4H-SiC [No. 186], (V_Si–F_C) defect complex, polytype: 4H, defect charge: 0, total spin: 1/2, C site: hexagonal, Si site: quasi-cubic, approx. defect point group: C1 | r²SCAN on HSE06 geometries | combined contribution of all carbon atoms to the net spin magnetisation 0.97 electrons | combined contribution of all fluorine atoms to the net spin magnetisation 0.00 electrons | combined contribution of all silicon atoms to the net spin magnetisation 0.03 electrons
Si dangling bond (backed by three O) with added Cl near the interface of SiO2 on Si0.75Ge0.25(110) strained to Si, in the amorphous SiO2, 4.3 Å away from interface 2 | HSE06 hybrid DFT (remark: one site in one model; the site was built around H, so may be tight; a lower structure may be missing; not checked against measurements) | reaction energy ΔE of passivation by atom exchange with Cl2 molecules, for a Fermi level in the middle of the Si0.75Ge0.25 band gap (ΔE < 0 if exothermic) -3.24 eV | passivation reaction energy (negative if exothermic) from HCl, releasing 1/2 H2 (Fermi level at mid-gap of Si0.75Ge0.25) -2.26 eV